First-principles data

Compound; Functional; Remark; Thermochemical threshold energy at 0 K [eV]
the gas-phase dissociative ionization e⁻ + GaH(OH)2 → GaH(OH)⁺ + OH + 2 e⁻; CCSD(T)//ωB97X-D3(BJ); not checked against measurements; 11.84
dissociative electron attachment to gas-phase AsOF yielding F⁻ and AsO; ωB97M-V//ωB97X-D3(BJ); not checked against measurements; 1.51
gas-phase ion-pair formation e⁻ + Ti(NHMe)(OMe)3 → Ti(OMe)3⁻ + NHMe⁺ (rearranged) + e⁻; ωB97M-V//ωB97X-D3(BJ); "not checked against measurements; far from the other functionals"; 8.91
gas-phase DI channel e⁻ + RuF2(OH) → 2e⁻ + RuF(OH)⁺ + F; ωB97M-V//ωB97X-D3(BJ); "not checked against measurements; a ground state's spin is unsure"; 12.98